amorphous In-Ga oxide (In:Ga = 3:1), O atom (neighbours In at 2.00 Å (which has 5 O), In at 2.07 Å (5 O), In at 2.10 Å (6 O)), defect-free, quenched sample 2, 1 eV broadening, energy scale calibrated to ZnO's measured peak
functional: r²SCAN with a full core hole
remark: such values missed their lab check; a learned potential made the glass
O K-edge XANES onset energy at σ = 0.25 Mb: 531.78 eV
O K-edge XAS centroid (528–548 eV): 538.01 eV
1st peak energy in O K-XANES (of 2 peaks): 533.2 eV
O K-edge XAS peak position (peak 2 of 2): 537.6 eV

thermal ALD of NiSi on Ni/Si-terminated NiSi(111) from Ni(acac)2, then SiH2I2, doses: 10 Pa for 2 s then 100 Pa for 10 s, with 5 s purges, acac: acetylacetonate
functional: a mean-field microkinetic model on RPBE//rev-vdW-DF2 (worse than guessing on published processes)
remark: this model missed its lab check; growth from the precursor alone may be false; the model has no sink for the precursor's carbon, so any that stays limits growth; some by-products' volatility is assumed; saturation is unsure, as dense layers rebuild the surface; no growth of NiSi; that may be false, as this functional puts deposition too far uphill
net Ni deposition per ALD cycle at 200 °C: 0.00 atoms/nm²
net Si deposition per ALD cycle at 200 °C: 0.00 atoms/nm²

interstitial H in amorphous InGaZnO4, 168-atom sample no. 3
functional: HSE06 (relaxed in HSE06)
remark: a learned potential made the glass; the activation energy is too high, to judge by measurements
long-range migration barrier from the lowest-energy site, charge state +1: 1.67 eV

m-hafnium dioxide, Ni at an interstitial site, charge +1, spin 1/2, about Ci symmetry, nucleus: Hf with 7 O at 2.05 to 2.22 Å, 2.93 Å from the atom with the most spin, mean of 2 alike
functional: HSE06
net unpaired spin inside the atomic Voronoi polyhedron: -0.002 electrons
d-orbital spin population in the atom's PAW sphere: -0.002 electrons